Calculated properties

Calculations on the reaction CoCp(CO)2 → Co(C5H5)(CO)* + CO* (dissociative adsorption) on Cu(100) clean surface (1.01 nm² supercell) with r2SCAN+rVV10 (remark: a structure isn't fully relaxed) yield a Bader charge of the reacting Co atom at the transition state of 0.53 e and a Bader charge of the reacting C atom at the transition state of 0.80 e.